Relaxed structures from a DFT study of interstitial O near the interface of HfO2/SiO2 on Si(110)

They can include metastable forms and reference structures, such as a clean host or a free molecule. Learned potentials proposed many of the starting structures, and made any amorphous part.

A periodic cell (H4Hf34O131Si122, charge -2), relaxed in HSE06:
291
Lattice="10.8885 0 0 0 11.549 0 -0.6497 0.8591 35.8661" pbc="T T T"
Si 2.371 5.876 0.176
Si 2.525 9.883 0.23
Si 7.995 6.023 0.278
Si 1.147 7.933 0.314
Si 6.686 8 0.255
Si 7.875 10.065 0.341
Si 6.736 3.986 0.35
Si 6.473 0.408 0.52
Si 8.083 2.072 0.507
Si 2.565 2.161 0.459
Si 1.08 3.963 0.537
Si 1.213 0.247 0.556
Si 3.892 5.993 2.078
Si 5.271 7.937 2.168
Si 3.855 9.83 2.196
Si 5.318 4.097 2.265
Si 9.301 6.009 2.27
Si 10.684 7.948 2.272
Si 9.294 9.888 2.27
Si 5.146 0.237 2.389
Si 10.737 0.203 2.448
Si 9.404 2.129 2.412
Si 3.896 2.209 2.372
Si 10.661 4.086 2.438
Si 2.551 6.024 4.104
Si 6.573 7.929 4.148
Si 6.596 0.224 4.233
Si 7.942 2.157 4.244
Si 6.613 4.107 4.218
Si 7.962 6.03 4.199
Si 1.146 7.928 4.194
Si 2.525 9.831 4.154
Si 7.95 9.846 4.207
Si 1.204 0.221 4.311
Si 2.501 2.193 4.26
Si 1.168 4.126 4.296
Si 5.229 0.243 6.133
Si 5.234 4.103 6.123
Si 3.863 6.022 6.087
Si 9.311 6.026 6.125
Si 5.23 7.937 6.076
Si 10.686 7.934 6.129
Si 3.882 9.859 6.068
Si 9.31 9.854 6.141
Si 10.669 0.24 6.169
Si 3.877 2.178 6.156
Si 9.318 2.176 6.164
Si 10.677 4.109 6.201
Si 6.59 0.256 8.045
Si 6.584 4.099 8.046
Si 7.937 6.032 8.026
Si 6.567 7.938 8
Si 1.161 7.954 8.038
Si 2.511 9.876 7.972
Si 1.149 0.243 8.058
Si 2.506 2.176 8.074
Si 7.954 2.18 8.092
Si 1.139 4.101 8.133
Si 2.509 6.017 8.05
Si 7.932 9.86 8.065
Si 9.33 6.079 9.912
Si 5.18 7.95 9.89
Si 3.84 9.88 9.885
Si 5.211 11.785 9.937
Si 10.65 11.783 9.945
Si 3.835 2.173 10.016
Si 9.331 2.169 10.022
Si 5.223 4.088 9.967
Si 3.848 5.994 10.008
Si 10.702 7.98 9.963
Si 9.291 9.87 9.994
Si 10.632 4.136 10.053
Si 2.294 2.207 11.838
Si 6.763 4.116 11.752
Si 7.967 6.111 11.795
Si 1.26 7.987 11.821
Si 6.535 7.984 11.785
Si 1.093 11.737 11.842
Si 6.571 11.779 11.844
Si 7.946 2.123 11.935
Si 2.623 9.917 11.871
Si 2.479 6.005 11.967
Si 7.981 9.855 11.973
Si 0.973 4.123 12.07
Si 5.299 4.177 13.487
Si 5.078 0.471 13.614
Si 3.799 2.399 13.553
Si 9.261 6.089 13.744
Si -0.033 7.831 13.748
Si 5.203 8.127 13.714
Si 3.996 6.065 13.802
Si 10.581 11.865 13.759
Si 9.488 9.723 13.903
Si 3.9 10.053 14.016
Si 9.043 2.019 14.052
Si 10.376 4.052 14.051
O 2.301 10.306 14.49
H 5.885 0.913 14.763
O 6.427 8.319 14.799
H 8.339 6.289 14.895
O 0.703 0.749 15.04
O 3.267 2.818 15.091
O 5.599 4.008 15.146
O 0.902 7.627 15.122
O 3.464 5.499 15.295
O 8.74 9.28 15.303
O 8.191 1.602 15.424
O 0.255 4.253 15.517
O 4.465 9.877 15.656
Si 1.52 11.086 15.687
Si 4.085 4.054 15.817
Si 7.208 9.258 15.854
O 6.9 10.85 15.956
O 0.444 9.976 16.167
Si 1.066 8.517 16.462
Si 7.582 0.62 16.603
O 2.644 11.354 16.822
O 2.58 8.702 17.022
Si 3.577 10.01 16.961
Si -0.041 4.231 17.093
O 7.038 8.531 17.278
O 4.059 3.901 17.406
O 9.438 4.996 17.398
O 6.483 1.415 17.527
O -0.131 2.7 17.589
O 8.685 11.656 17.649
O 0.188 7.918 17.654
O 1.065 5.02 17.976
O 4.5 10.093 18.279
O 0.305 11.656 18.277
Si 0.535 1.651 18.61
O 7.124 5.811 18.616
Si 8.71 5.638 18.662
O 9.067 7.253 18.945
Si 6.582 1.768 19.112
O 2.035 2.119 19.061
Hf 6.92 7.904 19.101
Si -0.323 7.92 19.157
O 7.364 3.145 19.331
Hf 3.71 3.655 19.326
Hf 9.498 11.249 19.38
Si 1.265 5.411 19.555
O 4.834 7.913 19.66
O 5.079 2.035 19.785
O 2.848 5.486 19.769
Si 4.255 9.476 19.751
O 0.583 6.839 19.944
O 10.424 9.334 19.927
O 7.723 9.537 19.864
O 7.342 0.609 19.971
O -0.251 1.531 20.097
O 9.057 4.974 20.101
O 2.74 9.729 20.199
O 0.626 4.251 20.473
O 5.07 4.783 20.458
Hf 7.046 4.538 20.702
O 5.215 10.081 20.889
O 6.756 6.698 20.989
Hf 1.671 1.532 21.147
O 3.094 2.965 21.16
Hf 4.569 6.633 21.402
Hf 7.033 10.721 21.463
O 9.158 11.209 21.457
Hf 10.152 4.597 21.913
O 3.235 12.039 21.898
Hf 4.679 2.054 21.969
O 9.597 7.414 22.05
O 0.806 11.215 21.989
O 6.447 3.066 22.068
O 3.177 7.943 22.062
Hf 10.035 9.393 22.174
Hf 2.539 10.005 22.166
O 8.137 5.008 22.509
O 7.877 9.195 22.609
O 5.773 11.98 22.616
O 9.485 2.856 22.754
O 3.463 5.55 22.77
Hf 7.8 7.106 22.772
O 1.05 2.215 22.887
O 0.57 5.539 22.95
O 1.001 8.757 22.92
O 5.673 7.349 23.098
Hf 10.192 0.843 23.184
Hf 1.841 6.959 23.42
O 3.817 2.867 23.737
Hf 7.631 2.857 23.743
O 3.831 9.986 23.798
O 8.292 0.915 23.871
O 9.869 10.464 23.859
O 6.021 4.657 24.452
Hf 4.056 4.8 24.499
Hf 5.031 11.629 24.526
Hf 4.928 8.452 24.593
O 6.325 10.076 24.64
Hf 1.968 2.265 24.738
O 8.379 6.701 24.739
O 6.109 1.834 24.802
O 3.371 7.077 24.836
O 0.257 1.092 24.991
O 3.193 0.742 25.252
O 2.132 4.255 25.261
Hf 8.337 10.516 25.335
O 0.723 6.775 25.354
O 7.992 3.485 25.646
Hf 7.191 5.418 25.985
O 5.908 7.053 25.998
O 9.756 9.188 25.976
Hf 9.834 7.313 26.095
O 8.934 11.983 26.449
O 3.935 5.384 26.648
O 4.546 9.194 26.579
O 5.297 11.774 26.617
Hf 6.483 2.316 26.729
Hf 1.798 5.651 26.773
O 1.649 2.021 26.875
O 7.422 9.825 27.041
Hf -0.063 12.042 27.011
O 4.447 2.527 27.21
O 8.624 6.112 27.313
Hf 3.299 0.758 27.379
O 6.27 4.249 27.394
Hf 4.491 7.314 27.437
O 1.77 10.801 27.357
O 0.183 4.661 27.56
O 2.474 7.518 27.599
Hf 5.776 10.179 27.867
O -0.107 7.406 27.981
Hf 1.148 9.017 28.248
O -0.393 1.745 28.442
Hf 4.438 4.17 28.396
O 6.867 1.597 28.503
O 2.494 4.525 28.457
O -0.458 10.444 28.479
Hf 1.074 3.02 28.672
O 5.375 8.486 28.92
Hf 9.806 5.66 28.953
O 4.932 6.046 29.02
O 4.331 11.406 28.996
O 2.65 1.794 29.259
O 8.285 4.609 29.712
O 8.076 11.269 29.681
Si 9.551 10.635 29.83
Si 7.338 1.134 29.959
O 0.221 4.31 30.123
O 1.767 8.949 30.062
O 4.697 3.274 30.308
O 9.282 9.167 30.35
Hf 4.125 1.111 30.556
O 8.359 2.179 30.622
O 9.752 6.724 30.633
Hf 5.381 7.22 30.607
O 6.053 0.896 30.899
O -0.447 11.493 30.866
O 7.246 7.559 31
Si 8.189 3.731 31.05
Si 8.808 7.891 31.186
O 4.006 8.375 31.375
Si 2.414 8.48 31.48
O 0.438 2.31 31.676
Si 0.064 3.892 31.694
Si 5.206 4.037 31.694
O 4.863 5.587 31.685
O 6.803 3.884 31.858
O 1.794 7.046 31.91
Si -0.22 0.893 32.133
O 9.4 4.077 32.094
O 3.294 11.781 32.11
O 2.017 9.512 32.646
O 1.099 4.669 32.66
O 8.983 8.314 32.74
O 4.429 3.129 32.815
O 9.279 1.098 32.93
Si 2.286 11.027 33.121
O 0.857 11.768 33.113
Si 1.28 6.205 33.175
O -0.188 6.627 33.672
Si 9.567 7.681 34.079
Si 4.34 3.09 34.439
Si 8.945 1.166 34.5
O 2.256 6.427 34.472
O 2.743 10.942 34.687
O 8.125 2.508 34.913
O 2.798 3.097 34.922
O 5.095 4.439 34.948
O 8.405 6.901 34.885
H 5.151 8.835 34.919
O 8.155 11.354 34.903
O 5.017 1.723 34.997
O 10.239 8.845 34.981
O -0.529 1.278 35.23
H -0.51 4.647 35.263

A periodic cell (H4Hf34O131Si122, charge +1, net moment 1 μB), relaxed in HSE06:
291
Lattice="10.8885 0 0 0 11.549 0 -0.6497 0.8591 35.8661" pbc="T T T"
Si 2.389 5.857 0.172
Si 2.542 9.864 0.244
Si 8.014 6.003 0.286
Si 1.166 7.916 0.323
Si 6.703 7.979 0.263
Si 7.89 10.043 0.339
Si 6.758 3.967 0.36
Si 6.489 0.389 0.528
Si 2.579 2.143 0.466
Si 8.102 2.051 0.52
Si 1.096 3.947 0.542
Si 1.229 0.227 0.563
Si 3.914 5.97 2.08
Si 5.295 7.911 2.181
Si 3.877 9.807 2.224
Si 5.344 4.073 2.277
Si 9.328 5.99 2.28
Si 10.714 7.924 2.288
Si 9.318 9.863 2.27
Si 5.169 0.211 2.405
Si 9.431 2.104 2.424
Si 3.921 2.188 2.377
Si 10.687 4.06 2.45
Si 10.763 0.172 2.457
Si 2.584 5.993 4.106
Si 6.624 0.195 4.246
Si 6.648 4.081 4.227
Si 7.996 6.002 4.209
Si 1.18 7.904 4.209
Si 6.602 7.906 4.158
Si 2.561 9.8 4.197
Si 7.982 9.815 4.208
Si 1.237 0.195 4.312
Si 7.973 2.123 4.256
Si 2.533 2.163 4.264
Si 1.198 4.1 4.307
Si 5.274 4.068 6.132
Si 3.9 5.992 6.085
Si 9.351 6.006 6.13
Si 5.269 7.899 6.095
Si 10.732 7.906 6.145
Si 3.918 9.831 6.131
Si 9.343 9.823 6.142
Si 5.269 0.206 6.155
Si 10.709 0.198 6.162
Si 3.916 2.148 6.156
Si 9.351 2.139 6.176
Si 10.707 4.071 6.212
Si 1.193 0.209 8.045
Si 6.636 4.075 8.047
Si 2.553 5.967 8.045
Si 7.984 5.999 8.03
Si 6.593 7.91 8.029
Si 6.62 0.218 8.076
Si 2.555 2.135 8.071
Si 7.991 2.137 8.106
Si 1.184 4.062 8.133
Si 1.213 7.922 8.059
Si 2.569 9.837 8.07
Si 7.971 9.819 8.067
Si 9.393 6.021 9.9
Si 5.197 7.881 9.928
Si 10.676 11.739 9.9
Si 9.381 2.148 10.025
Si 3.911 2.174 9.995
Si 5.313 4.054 9.982
Si 3.878 5.936 10.001
Si -0.15 7.929 9.968
Si 9.321 9.823 10.001
Si 3.891 9.853 10.038
Si 5.273 11.767 9.998
Si -0.178 4.082 10.068
Si 1.176 11.819 11.73
Si 2.408 2.237 11.806
Si 6.834 4.035 11.793
Si 8.062 6.005 11.784
Si 6.608 7.846 11.769
Si 1.23 7.894 11.871
Si 7.942 9.749 11.923
Si 6.671 11.777 11.887
Si 8.106 2.075 12.002
Si 2.521 5.948 11.958
Si 2.501 9.873 11.972
Si 1.001 4.104 12.123
Si 5.359 4.124 13.523
Si 5.146 0.453 13.623
Si 3.831 2.369 13.597
Si 0.04 0.547 13.71
Si 5.296 8 13.685
Si 4.009 6.011 13.787
Si 9.248 6.019 13.783
Si -0.049 7.713 13.792
Si 4.059 9.96 13.751
Si 9.3 9.411 13.852
Si 9.211 2.056 14.137
O 9.956 10.86 14.073
Si 10.423 4.079 14.155
O 1.35 0.551 14.715
H 5.807 0.715 14.906
H 8.262 6.222 14.877
O 6.18 8.308 15.018
O 3.298 2.803 15.118
O 5.622 4.012 15.183
O 0.853 7.728 15.189
O 3.467 5.478 15.27
O 8.632 8.975 15.27
O 8.285 1.506 15.4
O 3.808 9.764 15.365
O 0.258 4.3 15.635
Si 4.099 4.057 15.846
Si 7.181 9.156 15.959
O 6.949 10.767 15.998
O 0.558 10.141 16.196
Si 1.301 11.569 16.239
Si 0.96 8.619 16.532
Si 7.667 0.559 16.604
Si 3.44 9.92 16.917
O 2.715 11.37 16.977
O 0.465 1.062 17.082
Si -0.119 4.53 17.185
O 2.441 8.661 17.181
O 9.406 5.396 17.345
O 4.045 3.938 17.424
O 7.059 8.507 17.4
O 6.565 1.365 17.505
O 8.814 11.605 17.623
O -0.059 8.131 17.656
O 10.447 3.172 17.982
O 1.067 5.285 17.978
O 4.529 9.922 18.104
Si 0.475 1.932 18.416
O 7.063 5.903 18.644
Si 8.65 5.773 18.703
O 1.937 2.31 19.004
Si 6.528 1.792 19.086
O 9.002 7.349 19.135
Hf 6.857 7.94 19.243
Si 10.494 8.039 19.213
O 7.306 3.167 19.305
Hf 3.662 3.714 19.351
Hf 9.131 11.146 19.505
Si 1.261 5.57 19.586
O -0.129 1.061 19.674
O 5.02 2.05 19.723
O 4.776 7.909 19.683
Si 4.244 9.488 19.665
O 2.844 5.576 19.824
O 0.614 7.023 19.943
O 7.75 9.629 19.898
O 7.282 0.618 19.961
O 10.393 9.462 19.972
O 8.999 4.994 20.076
O 2.758 9.814 20.144
O 0.574 4.406 20.458
O 5.026 4.776 20.5
Hf 7.004 4.542 20.709
O 5.276 10.123 20.725
O 6.702 6.71 21.022
Hf 1.623 1.454 21.077
O 3.012 2.944 21.123
Hf 4.489 6.637 21.429
O 9.045 11.292 21.542
Hf 6.937 10.769 21.619
O 3.187 12.03 21.806
Hf 10.102 4.668 21.922
Hf 4.604 2.102 21.98
O 6.406 3.055 22.049
O 3.096 7.966 22.033
O 0.733 11.201 21.989
O 9.547 7.445 22.094
Hf 9.999 9.431 22.238
Hf 2.492 9.995 22.155
O 8.083 5.026 22.51
O 7.801 9.205 22.604
O 5.666 12.007 22.628
O 9.458 2.888 22.701
O 1.023 2.162 22.818
O 3.403 5.574 22.796
Hf 7.743 7.114 22.823
O 0.953 8.78 22.948
O 0.525 5.553 22.987
O 5.614 7.392 23.105
Hf 10.145 0.883 23.239
Hf 1.788 6.976 23.461
O 3.771 2.891 23.714
Hf 7.584 2.906 23.752
O 3.791 10.015 23.766
O 8.237 0.979 23.875
O 9.803 10.496 23.895
O 5.991 4.679 24.451
Hf 4.025 4.839 24.534
Hf 4.889 8.486 24.624
O 6.289 10.122 24.63
Hf 4.972 11.675 24.578
Hf 1.919 2.298 24.735
O 6.061 1.866 24.807
O 8.346 6.702 24.756
O 3.345 7.104 24.837
O 0.206 1.158 25.008
O 3.136 0.779 25.255
O 2.103 4.277 25.267
O 0.7 6.8 25.366
Hf 8.282 10.528 25.413
O 7.958 3.512 25.651
Hf 7.156 5.436 26.021
O 5.874 7.079 26.001
O 9.687 9.186 25.99
Hf 9.807 7.316 26.124
O 8.907 12.017 26.468
O 4.513 9.222 26.594
O 5.249 11.799 26.636
Hf 6.454 2.335 26.749
O 3.907 5.407 26.657
Hf 1.767 5.674 26.806
O 1.61 2.053 26.884
Hf -0.089 12.074 27.049
O 7.367 9.86 27.087
O 4.42 2.558 27.213
O 8.591 6.129 27.334
Hf 3.255 0.8 27.409
O 6.244 4.263 27.416
O 1.742 10.835 27.373
Hf 4.466 7.333 27.461
O 0.155 4.681 27.578
O 2.452 7.539 27.61
Hf 5.715 10.207 27.916
O -0.122 7.421 27.99
Hf 1.128 9.04 28.272
Hf 4.41 4.185 28.426
O 6.842 1.601 28.513
O -0.414 1.762 28.481
O 2.47 4.556 28.475
O -0.483 10.46 28.487
Hf 1.047 3.051 28.696
O 5.338 8.505 28.94
Hf 9.778 5.677 28.985
O 4.915 6.062 29.033
O 4.289 11.434 29.015
O 2.639 1.835 29.266
O 8.263 4.626 29.739
O 8.068 11.288 29.703
Si 9.54 10.65 29.853
Si 7.323 1.148 29.973
O 0.2 4.336 30.141
O 1.759 8.966 30.078
O 4.688 3.293 30.327
O 9.275 9.183 30.374
Hf 4.109 1.138 30.583
O 8.338 2.195 30.638
Hf 5.368 7.231 30.633
O 9.736 6.741 30.657
O 6.033 0.906 30.907
O -0.436 11.497 30.879
O 7.23 7.584 31.023
Si 8.176 3.744 31.077
Si 8.793 7.911 31.21
O 3.998 8.393 31.396
Si 2.407 8.494 31.496
O 0.439 2.322 31.673
Si 0.054 3.901 31.71
Si 5.201 4.053 31.716
O 4.849 5.6 31.709
O 6.795 3.901 31.891
O 1.793 7.056 31.919
Si -0.207 0.902 32.14
O 9.393 4.082 32.118
O 3.297 11.792 32.135
O 1.098 4.672 32.673
O 2.004 9.522 32.666
O 4.431 3.126 32.83
O 8.981 8.319 32.767
O 9.291 1.106 32.94
Si 2.287 11.034 33.137
O 0.865 11.791 33.137
Si 1.29 6.206 33.18
O -0.167 6.635 33.704
Si 9.577 7.68 34.093
Si 4.352 3.077 34.449
Si 8.955 1.153 34.505
O 2.276 6.415 34.479
O 2.752 10.936 34.707
O 8.14 2.494 34.931
O 2.811 3.085 34.939
O 8.422 6.886 34.903
H 5.153 8.807 34.939
O 8.16 11.339 34.905
O 5.026 1.71 35.018
O 5.109 4.421 34.972
O 10.238 8.838 35.018
O -0.531 1.25 35.261
H -0.509 4.622 35.283

A periodic cell (H4Hf34O131Si122, charge -1, net moment 1 μB), relaxed in HSE06:
291
Lattice="10.8885 0 0 0 11.549 0 -0.6497 0.8591 35.8661" pbc="T T T"
Si 2.378 5.852 0.171
Si 2.536 9.864 0.229
Si 8.007 6.003 0.284
Si 1.16 7.912 0.316
Si 6.693 7.976 0.271
Si 7.878 10.043 0.345
Si 6.749 3.966 0.364
Si 6.478 0.389 0.528
Si 8.091 2.05 0.523
Si 2.573 2.139 0.465
Si 1.089 3.941 0.546
Si 1.223 0.224 0.561
Si 3.901 5.963 2.085
Si 5.281 7.907 2.188
Si 3.863 9.801 2.217
Si 5.331 4.07 2.28
Si 9.32 5.984 2.278
Si 10.705 7.921 2.282
Si 9.308 9.857 2.272
Si 5.156 0.208 2.403
Si 9.422 2.098 2.425
Si 3.908 2.182 2.381
Si 10.753 0.17 2.455
Si 10.676 4.057 2.452
Si 2.566 5.988 4.114
Si 6.613 0.187 4.242
Si 6.635 4.073 4.229
Si 7.982 5.997 4.207
Si 1.163 7.894 4.208
Si 6.589 7.895 4.165
Si 2.545 9.795 4.192
Si 7.967 9.81 4.21
Si 1.222 0.185 4.315
Si 7.96 2.12 4.256
Si 2.516 2.159 4.27
Si 1.182 4.091 4.314
Si 5.251 0.201 6.147
Si 5.256 4.063 6.131
Si 3.883 5.98 6.095
Si 9.327 5.99 6.136
Si 5.252 7.891 6.101
Si 10.708 7.896 6.143
Si 3.906 9.816 6.121
Si 9.326 9.812 6.144
Si 10.689 0.194 6.166
Si 3.903 2.138 6.159
Si 9.335 2.131 6.179
Si 10.691 4.069 6.222
Si 1.185 0.199 8.042
Si 7.956 5.981 8.039
Si 6.575 7.89 8.037
Si 6.598 0.205 8.068
Si 2.536 2.132 8.074
Si 7.968 2.13 8.105
Si 1.17 4.053 8.146
Si 6.6 4.053 8.058
Si 2.541 5.967 8.064
Si 1.193 7.908 8.052
Si 2.546 9.826 8.052
Si 7.943 9.809 8.064
Si 9.382 6.002 9.898
Si 10.666 11.725 9.892
Si 3.846 2.137 10.027
Si 9.358 2.126 10.023
Si 5.258 4.029 9.992
Si 3.866 5.938 10.033
Si -0.171 7.919 9.957
Si 5.205 7.888 9.957
Si 3.862 9.829 10.015
Si 9.312 9.822 9.978
Si 5.223 11.752 9.973
Si 10.694 4.065 10.085
Si 2.316 2.155 11.85
Si 6.82 4.043 11.763
Si 8.055 6.01 11.781
Si 6.664 7.899 11.78
Si 1.05 11.734 11.807
Si 6.617 11.771 11.849
Si 1.179 7.871 11.88
Si 2.467 9.834 11.94
Si 8.008 9.83 11.946
Si 8.062 2.051 11.985
Si 2.487 5.923 11.99
Si 0.966 4.064 12.158
Si 5.352 4.092 13.491
Si 5.105 0.417 13.602
Si 3.788 2.355 13.588
Si 5.362 8.003 13.694
Si 4.005 9.92 13.732
Si 4.006 6.027 13.798
Si 9.216 5.985 13.79
Si -0.149 7.774 13.787
Si -0.143 11.71 13.801
Si 9.438 9.709 13.869
Si 9.148 1.881 14.121
Si 10.364 3.971 14.179
O 1.142 0.374 14.756
H 5.777 0.736 14.863
H 8.207 6.19 14.865
O 6.283 8.351 14.985
O 3.316 2.815 15.098
O 5.634 4.007 15.134
O 0.743 7.763 15.169
O 3.499 5.475 15.272
O 8.668 9.308 15.259
O 3.735 9.589 15.3
O 8.148 1.482 15.369
O 0.114 4.254 15.655
Si 4.125 4.044 15.848
Si 7.209 9.251 15.976
O 0.396 10.188 16.149
O 6.786 10.816 16.064
Si 0.809 8.692 16.505
Si 1.133 11.698 16.471
Si 7.567 0.588 16.644
O 1.05 1.769 16.728
Si 3.328 9.867 16.84
O 2.682 11.317 16.86
Si -0.205 4.369 17.244
O 2.289 8.661 17.155
O 4.118 3.921 17.417
O 9.376 5.336 17.41
O 7.147 8.542 17.391
O 6.5 1.446 17.519
O -0.178 8.136 17.627
O 8.752 11.658 17.59
O 1.027 5.138 17.966
O 4.479 9.79 17.963
O 10.364 3.026 18.055
O 0.402 11.653 18.132
Si 0.583 1.812 18.34
Si 8.63 5.82 18.737
O 7.054 6.009 18.695
Si 6.57 1.865 19.099
O 2.011 2.306 19.079
O 9.017 7.382 19.201
Si 10.525 8.044 19.21
O 7.246 3.297 19.255
Hf 3.665 3.685 19.342
Hf 6.941 8.142 19.297
Hf 9.548 11.291 19.376
Si 1.254 5.506 19.543
Si 4.317 9.384 19.535
O 4.715 7.787 19.601
O 5.058 2.044 19.773
O 2.839 5.521 19.759
O 8.073 9.75 19.786
O 7.416 0.755 19.936
O 0.644 6.98 19.864
O -0.142 1.412 19.967
O -0.291 9.445 20.008
O 9 5.037 20.11
O 2.972 9.903 20.192
O 5.668 9.863 20.32
O 0.59 4.403 20.503
O 5.027 4.811 20.528
Hf 7.001 4.618 20.706
O 6.721 6.806 21.026
Hf 1.641 1.559 21.085
O 3.087 2.994 21.176
Hf 4.512 6.661 21.384
Hf 7.13 10.835 21.397
O 9.185 11.319 21.476
Hf 10.112 4.705 21.927
O 3.222 12.066 21.87
Hf 4.66 2.07 21.954
O 6.449 3.064 22.031
O 3.11 7.982 22.02
O 0.799 11.229 22.004
O 9.589 7.45 22.091
Hf 2.52 10.039 22.15
Hf 10.046 9.443 22.18
O 8.079 5.07 22.531
O 7.84 9.243 22.503
O 5.735 11.903 22.507
O 9.485 2.931 22.734
O 3.407 5.6 22.789
Hf 7.771 7.169 22.801
O 1.04 2.217 22.859
O 0.535 5.592 23.003
O 0.981 8.802 22.951
O 5.63 7.385 23.116
Hf 10.178 0.897 23.177
Hf 1.817 7.002 23.438
O 3.801 2.894 23.727
Hf 7.624 2.922 23.71
O 3.836 10.007 23.745
O 8.274 0.988 23.84
O 9.81 10.5 23.855
O 6 4.689 24.447
Hf 4.031 4.817 24.489
Hf 5.04 11.642 24.496
Hf 4.908 8.472 24.609
O 6.326 10.092 24.645
O 6.082 1.854 24.737
Hf 1.96 2.276 24.711
O 8.347 6.777 24.764
O 3.341 7.128 24.858
O 0.247 1.107 24.987
O 3.198 0.748 25.23
O 2.113 4.263 25.26
O 0.696 6.805 25.387
Hf 8.33 10.535 25.364
O 7.966 3.511 25.634
Hf 7.171 5.442 25.987
O 5.885 7.077 26.009
O 9.789 9.247 26
Hf 9.816 7.361 26.118
O 8.912 12.019 26.45
O 3.918 5.401 26.642
O 4.521 9.22 26.593
O 5.317 11.793 26.594
Hf 6.466 2.328 26.69
Hf 1.783 5.66 26.769
O 1.644 2.023 26.862
Hf -0.069 12.049 27.003
O 7.423 9.809 27.053
O 4.433 2.538 27.187
O 8.613 6.126 27.317
Hf 3.295 0.767 27.352
O 6.25 4.263 27.377
Hf 4.468 7.328 27.444
O 1.759 10.814 27.353
O 0.17 4.674 27.567
O 2.452 7.525 27.616
Hf 5.769 10.186 27.863
O -0.137 7.435 28.006
Hf 1.137 9.032 28.252
O -0.392 1.743 28.443
Hf 4.428 4.175 28.384
O 6.861 1.659 28.485
O 2.486 4.533 28.452
O -0.466 10.452 28.49
Hf 1.068 3.028 28.657
O 5.371 8.497 28.926
Hf 9.796 5.676 28.952
O 4.918 6.053 29.019
O 4.33 11.419 28.976
O 2.648 1.804 29.248
O 8.07 11.308 29.644
O 8.272 4.636 29.725
Si 9.529 10.648 29.828
Si 7.332 1.17 29.932
O 0.212 4.308 30.124
O 1.754 8.964 30.073
O 4.683 3.282 30.31
O 9.214 9.192 30.36
Hf 4.117 1.116 30.537
O 8.354 2.197 30.625
O 9.752 6.745 30.639
Hf 5.373 7.223 30.605
O 6.047 0.916 30.873
O -0.464 11.485 30.881
O 7.233 7.546 31.04
Si 8.181 3.749 31.055
Si 8.794 7.898 31.192
O 3.998 8.376 31.381
Si 2.408 8.487 31.482
O 0.431 2.31 31.69
Si 0.055 3.891 31.691
Si 5.199 4.045 31.691
O 4.847 5.592 31.691
O 6.795 3.895 31.867
O 1.787 7.055 31.923
Si -0.222 0.89 32.136
O 9.395 4.085 32.103
O 3.294 11.79 32.112
O 1.094 4.666 32.663
O 2.019 9.513 32.661
O 4.435 3.134 32.827
O 8.998 8.314 32.751
O 9.279 1.094 32.944
Si 2.289 11.033 33.118
O 0.856 11.77 33.126
Si 1.284 6.197 33.175
O -0.171 6.622 33.712
Si 9.573 7.674 34.084
Si 4.349 3.081 34.441
Si 8.947 1.15 34.506
O 2.268 6.402 34.479
O 2.748 10.942 34.694
O 8.129 2.489 34.934
O 2.809 3.083 34.939
O 8.409 6.891 34.894
H 5.141 8.806 34.949
O 8.157 11.336 34.914
O 5.023 1.714 35.014
O 5.101 4.425 34.976
O 10.232 8.832 35.011
O -0.536 1.256 35.258
H -0.517 4.619 35.287
